Calculations on CdTlAg$_4$La$_2$ in P4/mmm with GGA-PBE yield a formation energy of -0.27 eV per atom.

With rVV10, we obtain for NbSTe in R3m a formation energy of -0.76 eV per atom.

Calculations on PdTe$_2$ in Pa-3 with rev-vdW-DF2 yield a formation energy of -0.29 eV per atom. Measurements on PdTe2 (P-3m1) find a formation enthalpy of -75.75 kJ/mol (298.15 K, solution calorimetry).

Calculations on Cu$_2$AgCo$_2$ in R-3m with GGA-PBE yield a formation energy of 0.16 eV per atom.

Calculations on MgBaAsF in P4/nmm with r²SCAN yield a formation energy of -2.34 eV per atom.

With RPBE, we obtain for ZrAl$_2$BaO$_6$ in R32 (remark: doubtful: it includes the strain energy of another functional's geometry) a formation energy of -2.68 eV per atom.

With r²SCAN, we obtain for GaAlSc$_2$O$_6$ in R3 (remark: doubtful: it includes the strain energy of another functional's geometry) a formation energy of -3.25 eV per atom.

With rev-vdW-DF2, we obtain for AlGaPSb in R3m a formation energy of -0.22 eV per atom.